Within DFT (r2SCAN), Zn2Cd3Se2Te3 [Imm2] (at 2 GPa) (remark: doubtful) is found to have an average ε∞ of 7.263 and a mean long-wavelength refractive index of 2.695.

Within DFT (r2SCAN), TlLiMg3O4 [Cm] (remark: without LO-TO splitting) is found to have a highest-frequency Γ mode without LO–TO splitting of 627 1/cm.

Within hybrid DFT (HSE06), Hf2MoPt [Fm-3m] is found to have a D(E) averaged from about 0.2 eV below to about 0.2 eV above EF of 0.260 states/eV per atom and an average vF of 4.188 10⁵ m/s.

Co2Ir2Ni [Cm] was studied in PET-OMat-S (machine-learned potential), where its bulk modulus equals 202 GPa.

chalcopyrite CuBSe2 (+3% uniaxial deformation along [110], cell otherwise fixed) was studied in DFT (r2SCAN), where its E(ε) − E(0) equals 8.112 meV atom⁻¹ and its uniaxial stress (tension positive) equals 4.936 GPa.

NbHf5C6 [P-3m1] was studied in DFT (r2SCAN) (remark: without LO-TO splitting), where its highest-frequency Γ mode without LO–TO splitting equals 710 1/cm.

Within mBEEF, Y3N2 [P-3m1] is found to have a calculated VBM–CBM gap of 0.00 eV.

InGaS2 [Pmn2_1] was studied in HSE06+BSE, where its refractive index n at 589 nm with electron-hole interaction equals 3.305.

Within hybrid DFT (HSE06), CsInW2O8 [P-3m1] ((10-10)-plane biaxial strain: -3%) is found to have a calculated VBM–CBM gap of 6.24 eV.

HfTi3C4 [Pm-3m] was studied in rSCAN, where its D(E) averaged from about 0.2 eV below to about 0.2 eV above EF equals 0.130 states/eV per atom.

Within PET-OMat-S (machine-learned potential), BeCd3Te4 [I-42m] is found to have an average volume per atom of 32.3 Å³ per atom.

LaAuGa2 [R-3m] (+3% biaxial strain in the (0001) plane) was studied in hybrid DFT (HSE06), where its calculated VBM–CBM gap equals 0.00 eV.

SrGa2Bi [P4/mmm] (fixed SrSn2Bi cell) was studied in hybrid DFT (HSE06), where its lowest optical-branch frequency at the BZ center (negative for an imaginary mode) equals -70.75 1/cm.

Cs3In2I5 [C2/m] was studied in DFT (LDA), where its average volume per atom equals 46.0 Å³ per atom.

Zn2GeSiN4 [I-4] (-1% biaxial strain in the (001) plane) was studied in mBJ, where its calculated direct gap Eg,dir equals 3.641 eV.

Sc2AlN3 [I4/mmm] (+2.25% uniaxial deformation along [001], cell otherwise fixed) was studied in vdW-DF-C09, where its E(ε) − E(0) equals 6.290 meV atom⁻¹ and its uniaxial stress (tension positive) equals 8.157 GPa.

Zr4Ta4Si3Ge [Amm2] was studied in DFT (LDA), where its D(E) averaged from about 0.4 eV below to about 0.4 eV above EF equals 0.526 states/eV per atom.

Mn3CrAl2B4 [Cm] was studied in PET-OMat-S (machine-learned potential), where its average volume per atom equals 9.1 Å³ per atom.

CuSb2 [Pnnm] was studied in r2SCAN+SOC, where its D(E) averaged from about 0.4 eV below to about 0.4 eV above EF equals 0.450 states/eV per atom.

Within mTASK, Zr2Sb2S [I4/mmm] is found to have a D(E) averaged from about 0.2 eV below to about 0.2 eV above EF of 0.174 states/eV per atom.

Within BEEF-vdW, CaLa2Ga3 [P4/mmm] (uniaxial strain ∥ [001]: -1.2%) is found to have a calculated VBM–CBM gap of 0.00 eV.

Within DFT (r2SCAN), Rb2NaRhI4Br2 [C2/m] (at 2 GPa) is found to have a unit-cell parameter a of 12.96 Å, a b of 7.617 Å, a lattice parameter c of 6.857 Å, a calculated density of 4.832 g/cm³, an average distance from each atom to its closest neighbor of 2.767 Å and a minimum first-shell distance around Rb of 3.320 Å.

Cd2YSbO6 [R3] (on the lattice of Cd2YBiO6) was studied in vdW-DF-cx, where its calculated VBM–CBM gap equals 1.41 eV.

Within MACE-MPA-0 (machine-learned potential), Nb2Ni2GeSi [P4mm] is found to have a stiffness matrix element C44 of 94.32 GPa, a Poisson's ratio from the Hill-averaged bulk and shear moduli of 0.310, a longitudinal sound velocity vl (polycrystalline) of 6.214 km s⁻¹, a speed of sound (shear waves, polycrystal) of 3.260 km s⁻¹ and a θD from the mean sound velocity of 448.5 K.

Within DFT (PBEsol), CuInSTe [I2_12_12_1] is found to have a Hill-averaged shear modulus GH of 22.13 GPa, a polycrystalline Young's modulus (Hill) of 59.22 GPa, a Poisson's ratio from the Hill-averaged bulk and shear moduli of 0.338, a longitudinal sound velocity vl (polycrystalline) of 4.008 km s⁻¹, a speed of sound (shear waves, polycrystal) of 1.984 km s⁻¹ and a θD from the mean sound velocity of 226.9 K.

HgZn5Te6 [P3m1] was studied in Stillinger-Weber (force field), where its lowest optical-branch frequency at the BZ center (negative for an imaginary mode) equals 23.75 1/cm.

Within DFT (r2SCAN), HgAsAlSeTe3 [P1] is found to have a formation energy per atom of -0.25 eV atom⁻¹.

Within DFT (r2SCAN), RbKNaSb [P63mc] is found to have a lowest optical-branch frequency at the BZ center (negative for an imaginary mode) of 36.52 1/cm.

Within MACE-MPA-0+D3(BJ) (machine-learned potential), Zn2Ga2O5 [R3m] (fixed Cd2Ga2O5 cell) (remark: without LO-TO splitting) is found to have a highest-frequency Γ mode without LO–TO splitting of 533 1/cm.

Cu2InScO4 [P2/m] (fixed Cu2InAlO4 cell) was studied in DFT (LDA), where its calculated VBM–CBM gap equals 1.84 eV.

RuAg [Pm-3m] was studied in DFT (PBEsol), where its D(E) averaged from about 0.2 eV below to about 0.2 eV above EF equals 1.446 states/eV per atom and its average vF equals 3.748 10⁵ m/s.

Within optB88-vdW, TaVCSi [P-3m1] is found to have an average volume per atom of 12.7 Å³ per atom.